Simulation summary

| Compound | Symmetry | Method | Remark | ΔE_f [eV/atom] |
|---|---|---|---|---|
| Al9Ni2Co4 | R3 | PET-OMat-S (machine-learned potential) | - | -0.51 |
| Sc2GaSn3 | I41/amd | r²SCAN | - | -0.49 |
| Sn2Ga3CoLa3 | P-62m | GGA-PBEsol | - | -0.61 |
| TaRuRhGa | I-4m2 | GGA-PBEsol | - | -0.57 |
| PtIrSc2 | P4/mmm | LDA | doubtful: it includes the strain energy of another functional's geometry | -1.14 |
| Ba2LaAg6 | P6/mmm | r2SCAN+SOC | doubtful: it includes the strain energy of another functional's geometry | -0.26 |
| Zr3NbC2N2 | R-3m | HSE | doubtful: it includes the strain energy of another functional's geometry | -1.38 |
| TiTl2LiCl6 | R-3 | r2SCAN+rVV10 | doubtful: it includes the strain energy of another functional's geometry | -1.72 |
| Au2AgZn4 | R-3m | GGA-PBEsol | - | -0.16 |
| ZrTl2Cl4Br2 | C2/m | WC | doubtful: it includes the strain energy of another functional's geometry | -1.43 |
| MnSc2FeO6 | R-3 | LAK | not the ground state; doubtful: it includes the strain energy of another functional's geometry | -2.77 |
| Al2Ga4N3P3 | R3 | GGA-PBEsol | - | -0.44 |